DFT-r2SCAN predicts that LaHfCo (P4/nmm) has an average Bader volume of La of 24.9 Å^3, an average Bader volume of Hf of 17.0 Å^3 and an average Bader volume of Co of 23.3 Å^3.
DFT-r2SCAN predicts that CaPd2Al2 (I4/mmm) has an average Bader volume of Ca of 13.9 Å^3, an average Bader volume of Pd of 29.2 Å^3 and an average Bader volume of Al of 11.1 Å^3.
r2SCAN+rVV10 gives InGa$_2$Se$_4$ (P-42m) an average Bader volume of In of 23.1 Å^3, an average Bader volume of Ga of 16.3 Å^3 and an average Bader volume of Se of 33.7 Å^3.
DFT-r2SCAN predicts that SmPdZn (P-62m) has an average Bader volume of Sm of 18.9 Å^3, an average Bader volume of Pd of 23.8 Å^3 and an average Bader volume of Zn of 17.9 Å^3.
DFT-r2SCAN gives Sr3Pd2Pt7 (R-3m) an average Bader volume of Sr of 16.7 Å^3, an average Bader volume of Pd of 17.5 Å^3 and an average Bader volume of Pt of 20.8 Å^3.
r2SCAN+rVV10 predicts that Cs$_3$Ag$_2$I$_7$ (I4/mmm) has an average Bader volume of Cs of 39.9 Å^3, an average Bader volume of Ag of 18.7 Å^3 and an average Bader volume of I of 47.1 Å^3.
r2SCAN+rVV10 predicts that C13H19NO2 (P-1) has an average Bader volume of C of 8.2 Å^3, an average Bader volume of H of 6.3 Å^3, an average Bader volume of O of 17.4 Å^3 and an average Bader volume of N of 13.9 Å^3.
DFT-r2SCAN predicts that SrAgZn$_2$Sn (Imm2) has an average Bader volume of Sr of 20.1 Å^3, an average Bader volume of Ag of 24.0 Å^3, an average Bader volume of Zn of 19.9 Å^3 and an average Bader volume of Sn of 30.2 Å^3.
r2SCAN+U gives NiAl2O4 (Cm) an average Bader volume of Ni of 8.5 Å^3, an average Bader volume of Al of 3.4 Å^3 and an average Bader volume of O of 12.5 Å^3.
DFT-r2SCAN gives LaRh$_2$Ge$_2$ (P4/nmm) an average Bader volume of La of 20.7 Å^3, an average Bader volume of Rh of 19.8 Å^3 and an average Bader volume of Ge of 16.3 Å^3.
r2SCAN+rVV10 predicts that C$_7$H$_{10}$FO$_7$PS (P-1) has an average Bader volume of C of 10.4 Å^3, an average Bader volume of H of 3.6 Å^3, an average Bader volume of P of 3.5 Å^3, an average Bader volume of O of 17.3 Å^3, an average Bader volume of S of 5.2 Å^3 and an average Bader volume of F of 15.4 Å^3.
DFT-r2SCAN predicts that VCr$_2$PtN (P4/mmm) has an average Bader volume of V of 9.2 Å^3, an average Bader volume of Cr of 9.7 Å^3, an average Bader volume of Pt of 22.7 Å^3 and an average Bader volume of N of 9.1 Å^3.
DFT-r2SCAN gives LaAu$_3$F$_{12}$ (R-3c) an average Bader volume of La of 17.1 Å^3, an average Bader volume of Au of 19.5 Å^3 and an average Bader volume of F of 14.9 Å^3.
DFT-r2SCAN predicts that LaCoP2 (P4/nmm) has an average Bader volume of La of 20.9 Å^3, an average Bader volume of Co of 11.3 Å^3 and an average Bader volume of P of 20.2 Å^3.
DFT-r2SCAN gives Ca2Ni3Al9 (C2/c) an average Bader volume of Ca of 12.7 Å^3, an average Bader volume of Ni of 26.5 Å^3 and an average Bader volume of Al of 12.9 Å^3.
r2SCAN+rVV10 gives Bi$_2$Ge$_2$Te$_5$ (R3m) an average Bader volume of Bi of 26.8 Å^3, an average Bader volume of Ge of 21.8 Å^3 and an average Bader volume of Te of 37.6 Å^3.
DFT-r2SCAN predicts that Sc$_8$CO$_3$N$_3$ (R-3m) has an average Bader volume of Sc of 10.1 Å^3, an average Bader volume of C of 15.2 Å^3, an average Bader volume of O of 13.1 Å^3 and an average Bader volume of N of 14.3 Å^3.
r2SCAN+rVV10 gives ordered FrBr$_{0.8}$Cl$_{0.2}$ (Immm) an average Bader volume of Fr of 46.1 Å^3, an average Bader volume of Br of 48.1 Å^3 and an average Bader volume of Cl of 41.0 Å^3.
r2SCAN+U predicts that Li$_2$MnAlO$_4$ (P2$_1$/c) has an average Bader volume of Li of 2.9 Å^3, an average Bader volume of Mn of 9.0 Å^3, an average Bader volume of Al of 3.4 Å^3 and an average Bader volume of O of 15.1 Å^3.
r2SCAN+U gives LiAc$_3$Cr$_2$O$_9$ (C2) an average Bader volume of Li of 2.7 Å^3, an average Bader volume of Cr of 6.5 Å^3, an average Bader volume of Ac of 19.6 Å^3 and an average Bader volume of O of 11.8 Å^3.
DFT-r2SCAN predicts that orthorhombic dimanganese boride (Fddd) has an average Bader volume of Mn of 9.6 Å^3 and an average Bader volume of B of 8.2 Å^3.
DFT-r2SCAN predicts that Ca$_8$ZnSn$_2$ (C2/m) has an average Bader volume of Ca of 20.2 Å^3, an average Bader volume of Zn of 69.6 Å^3 and an average Bader volume of Sn of 63.7 Å^3.
DFT-r2SCAN predicts that Sc$_5$Cu$_4$Zn (P4/mmm) has an average Bader volume of Sc of 11.7 Å^3, an average Bader volume of Cu of 22.5 Å^3 and an average Bader volume of Zn of 23.8 Å^3.
DFT-r2SCAN gives BaZn$_3$Al$_4$ (P4/mmm) an average Bader volume of Ba of 25.4 Å^3, an average Bader volume of Zn of 23.9 Å^3 and an average Bader volume of Al of 16.1 Å^3.
DFT-r2SCAN gives Ti$_3$C$_2$N (Immm) an average Bader volume of Ti of 7.7 Å^3, an average Bader volume of C of 12.4 Å^3 and an average Bader volume of N of 11.5 Å^3.
DFT-r2SCAN gives ScCu$_3$Ga$_2$ (P6$_3$/mmc) an average Bader volume of Sc of 10.9 Å^3, an average Bader volume of Cu of 14.8 Å^3 and an average Bader volume of Ga of 15.6 Å^3.
DFT-r2SCAN predicts that yttrium oxide fluoride (Pbca) has an average Bader volume of Y of 12.1 Å^3, an average Bader volume of O of 14.6 Å^3 and an average Bader volume of F of 12.6 Å^3.
r2SCAN+U predicts that tetratitanium heptaoxide (C2/m) has an average Bader volume of Ti of 8.2 Å^3 and an average Bader volume of O of 15.2 Å^3.
DFT-r2SCAN predicts that Ba$_6$Re$_2$ON$_6$ (R-3) has an average Bader volume of Ba of 26.6 Å^3, an average Bader volume of Re of 22.4 Å^3, an average Bader volume of O of 15.9 Å^3 and an average Bader volume of N of 17.6 Å^3.
r2SCAN+rVV10 predicts that AlSb$_2$Se$_2$Cl$_4$ (P-1) has an average Bader volume of Al of 4.5 Å^3, an average Bader volume of Sb of 26.3 Å^3, an average Bader volume of Se of 31.4 Å^3 and an average Bader volume of Cl of 33.6 Å^3.
r2SCAN+rVV10 predicts that C14H9MnO7 (P-1) has an average Bader volume of Mn of 8.1 Å^3, an average Bader volume of H of 6.5 Å^3, an average Bader volume of C of 9.8 Å^3 and an average Bader volume of O of 18.4 Å^3.
r2SCAN+U predicts that Cu$_2$Sc$_2$Ge$_4$O$_{13}$ (P2$_1$/m) has an average Bader volume of Cu of 11.2 Å^3, an average Bader volume of Sc of 8.7 Å^3, an average Bader volume of Ge of 7.5 Å^3 and an average Bader volume of O of 14.8 Å^3.